Computed values

Task: estimate the r2SCAN result for UMnAl2 (space group Cmcm).
Answer: electronic density of states at the Fermi level N(EF) 0.87 per eV per atom

Q: What does r2SCAN give for Pt2In14Ga3O8F15 (space group R-3)?
A: The electron effective mass for density of states calculations is 1.3 m_e, the effective conduction band density of states (300 K) is 3.7e+19 per cm³, the energy separation to the next conduction band is 0.48 eV, the effective mass of a hole (m*h) is 7.3 m_e, the hole density-of-states effective mass is 13 m_e and the VB effective density of states at 300 K is 1.1e+21 per cm³.

Task: estimate the r2SCAN result for Y4Ni11In20 (space group C2/m).
Answer: 5p orbital population per In atom (occupied states) 2.2 and normalized first moment of the occupied In 5p projected density of states about EF -3.36 eV

Task: estimate the r2SCAN result for Pd7InSb2 (space group I4/mmm).
Answer: ΔEf -0.46 eV per atom

Task: estimate the r2SCAN+rVV10 result for B5H11 (space group P21/c).
Answer: volume 8.5 Å³/atom

Task: estimate the r2SCAN result for Ac3CrN5 (space group I4/mcm).
Answer: mh* (ab plane) 0.56 m_e and hole effective mass along the c axis 16 m_e

Q: What does r2SCAN give for Ru4AlGe3 (space group P4/mmm) (remark: metallic, and in good metals electrons carry most of the heat)?
A: The ratio of bulk to shear moduli (K/G) is 3.54, the compressional wave velocity is 5.64 km/s, the transverse acoustic velocity is 2.56 km/s, the Debye-averaged speed of sound is 2.88 km/s, the Debye temperature is 361 K and the minimum lattice thermal conductivity is 1.1 W/m·K.

Task: estimate the r2SCAN+rVV10 result for Li2SnBr4 (space group C2/m).
Answer: Li-site Vzz 0.072 ×10²¹ V/m², EFG asymmetry parameter η at the Li site 0.64, Li quadrupolar coupling constant CQ (absolute value) 0.070 MHz, maximum lithium nuclear quadrupole resonance (NQR) frequency 0.037 MHz, Sn-site Vzz 2.50 ×10²¹ V/m² and EFG asymmetry parameter η at the Sn site 0.09